DFT results

Measurements on Ni2B (I4/mcm) find a band gap of 0 eV (metallic, no gap). HSEsol gives Ni2B (dinickel boride) (space group P63/mmc) a calculated band gap of 0.00 eV.